Simulation summary

ωB97M-V/SMD//B3LYP-D4 gives the aqueous cleavage of the Si-O bond of Si(OSiH3)F2-OSiH3 (a cluster model of SiO2) by acid hydrolysis with H3O⁺ (2 further explicit waters, etchant at 1 mol/L, associative path) (remark: this method missed its lab check; the change with temperature is unreliable; a lower path may exist; probably too high, as the hydronium must stay beside the bond) a Gibbs energy barrier at 80 °C (largest rise from the reactants or any minimum reached first) of 93.6 kJ/mol, a log10 of the Eyring rate per bond in s⁻¹ (80 °C, 1 mol/L of etchant) of -1.0, a Gibbs energy barrier at 160 °C (largest rise from the reactants or any minimum reached first) of 107.6 kJ/mol and a log10 of the Eyring rate per bond in s⁻¹ (160 °C, 1 mol/L of etchant) of 0.0.
ωB97M-V/SMD//B3LYP-D4 gives aqueous-phase Ga–N bond scission in the GaN cluster model Ga(OH)2(H2O)-NHGa(OH)2(H2O) by CH3COOH (3 additional explicit waters, etchant concentration 1 mol/L, via initial coordination of the entering group to the metal) (remark: this method missed its lab check; the change with temperature is unreliable; the metal has fewer neighbors than in many solids, so may react far more easily than its film; the metal may hold too few waters; ωB97M-V's barriers on metals are below measured ones; forms with a further bridge, which can be much lower, were left out) a Gibbs energy barrier at 80 °C (largest rise from the reactants or any minimum reached first) of 55.8 kJ/mol and a log10 of the Eyring rate per bond in s⁻¹ (80 °C, 1 mol/L of etchant) of 4.6.
ωB97M-V/SMD//B3LYP-D4 predicts that the aqueous cleavage of the Si-Ge bond of Si(GeH3)(OH)2-GeH3 (a cluster model of SiGe) by F⁻ (no further explicit waters, etchant at 1 mol/L, associative path) (remark: this method missed its lab check; the change with temperature is unreliable; with so few waters the barrier may be far off; ωB97M-V's barriers for Ge and SiGe are far above those from measured etch rates) has a Gibbs energy barrier at 80 °C (largest rise from the reactants or any minimum reached first) of 18.4 kJ/mol and a log10 of the Eyring rate per bond in s⁻¹ (80 °C, 1 mol/L of etchant) of 10.2.
ωB97M-V/SMD//B3LYP-D4 predicts that the aqueous cleavage of the Ge-N bond of Ge(OH)3-NHGeH3 (a cluster model of germanium oxynitride) by H2O2 (keeping its O-O bond) (with 3 extra explicit water molecules and 1 M etchant, via an associative route) (remark: this method missed its lab check; the change with temperature is unreliable) has a Gibbs energy barrier at 80 °C (largest rise from the reactants or any minimum reached first) of 62.9 kJ/mol and a log10 of the Eyring rate per bond in s⁻¹ (80 °C, 1 mol/L of etchant) of 3.6.
ωB97M-V/SMD//B3LYP-D4 gives Si-N scission by HF with H3PO4 (aqueous, SiCN modeled as the cluster Si(CH3)2(NH2)-NHSiH3) (associative mechanism, 3 additional explicit waters, preformed etchant complex at 1 mol/L) (remark: this method missed its lab check; the change with temperature is unreliable; ωB97M-V's Si-N barriers are far below those from measured etch rates) a Gibbs energy barrier at 80 °C (largest rise from the reactants or any minimum reached first) of 29.6 kJ/mol, a log10 of the Eyring rate per bond in s⁻¹ (80 °C, 1 mol/L of preassociated etchant) of 8.5, a Gibbs energy barrier at 160 °C (largest rise from the reactants or any minimum reached first) of 31.3 kJ/mol and a log10 of the Eyring rate per bond in s⁻¹ (160 °C, 1 mol/L of preassociated etchant) of 9.2.
ωB97M-V/SMD//B3LYP-D4 gives Si–Br bond scission via acid hydrolysis with H3O⁺(aq) in the post-halogen-etch silicon model cluster Si(SiH3)3–Br (microsolvated with 1 extra H2O, 1 mol·L⁻¹ etchant, associative (via adduct)) (remark: this method missed its lab check; the change with temperature is unreliable; rough, as its top isn't a saddle; with so few waters the barrier may be far off) a Gibbs energy barrier at 80 °C (largest rise from the reactants or any minimum reached first) of 124.6 kJ/mol, a log10 of the Eyring rate per bond in s⁻¹ (80 °C, 1 mol/L of etchant) of -5.6, a Gibbs energy barrier at 160 °C (largest rise from the reactants or any minimum reached first) of 136.9 kJ/mol and a log10 of the Eyring rate per bond in s⁻¹ (160 °C, 1 mol/L of etchant) of -3.6.
ωB97M-V/SMD//B3LYP-D4 gives the cleavage of the Si–O bond by H3PO4 in water for the SiF3-OSi(OH)3 cluster model of SiO2 (with 4 extra explicit water molecules and 1 M etchant, via an associative route) (remark: this method missed its lab check; the change with temperature is unreliable; the vibrations don't confirm a saddle) a Gibbs energy barrier at 80 °C (largest rise from the reactants or any minimum reached first) of 54.3 kJ/mol, a log10 of the Eyring rate per bond in s⁻¹ (80 °C, 1 mol/L of etchant) of 4.8, a Gibbs energy barrier at 160 °C (largest rise from the reactants or any minimum reached first) of 73.9 kJ/mol and a log10 of the Eyring rate per bond in s⁻¹ (160 °C, 1 mol/L of etchant) of 4.0.
ωB97M-V/SMD//B3LYP-D4 gives the aqueous oxidation of the Si-Si bond of Si(OH)3-Si(SiH3)3 (a cluster model of silicon) by HO2⁻ (3 further explicit waters, etchant at 1 mol/L, multistep oxidation) (remark: this method missed its lab check; the change with temperature is unreliable) a Gibbs energy barrier at 80 °C (largest rise from the reactants or any minimum reached first) of 42.0 kJ/mol and a log10 of the Eyring rate per bond in s⁻¹ (80 °C, 1 mol/L of etchant) of 6.7.
ωB97M-V/SMD//B3LYP-D4 gives the aqueous cleavage of the Si-O bond of SiF-O at a corner of the prism Si6O9, on the edge between its two triangles, whose other corners bear H (a cluster model of SiO2) by HF with H3O⁺ (associative mechanism, 3 additional explicit waters, preformed etchant complex at 1 mol/L) (remark: this method missed its lab check; the change with temperature is unreliable) a Gibbs energy barrier at 80 °C (largest rise from the reactants or any minimum reached first) of 73.9 kJ/mol and a log10 of the Eyring rate per bond in s⁻¹ (80 °C, 1 mol/L of preassociated etchant) of 1.9.
ωB97M-V/SMD//B3LYP-D4 predicts that the aqueous oxidation of the Si-B bond of SiH2(OH)-BH3⁻ (a cluster model of boron-doped silicon) by H2O2 with HCl (extra explicit H2O: 3, etchant: 1 M and preassociated, oxidation: single-step) (remark: this method missed its lab check; the change with temperature is unreliable; another of the molecules may react from a side branch more easily; a lower path may exist) has a Gibbs energy barrier at 80 °C (largest rise from the reactants or any minimum reached first, even off the path) of 119.7 kJ/mol and a log10 of the Eyring rate per bond in s⁻¹ (80 °C, 1 mol/L of preassociated etchant) of -4.8.
ωB97M-V/SMD//B3LYP-D4 predicts that the aqueous reaction Si(NH2)2(OH)-NHSiH3 + OH⁻ (Si–N scission, SiN_x cluster model) (with 4 extra explicit water molecules and 1 M etchant, via an associative route) (remark: this method missed its lab check; the change with temperature is unreliable; ωB97M-V's Si-N barriers are far below those from measured etch rates) has a Gibbs energy barrier at 80 °C (largest rise from the reactants or any minimum reached first) of 61.7 kJ/mol and a log10 of the Eyring rate per bond in s⁻¹ (80 °C, 1 mol/L of etchant) of 3.7.
ωB97M-V/SMD//B3LYP-D4 predicts that water-driven Si-H bond cleavage of the silicon native oxide model Si(OSiH3)(SiH3)2-H in aqueous solution with NH3 assisting (with 3 extra explicit water molecules and 1 M etchant, via an associative route) (remark: this method missed its lab check; the change with temperature is unreliable) has a Gibbs energy barrier at 80 °C (largest rise from the reactants or any minimum reached first) of 78.6 kJ/mol and a log10 of the Eyring rate per bond in s⁻¹ (80 °C, 1 mol/L of etchant) of 1.2.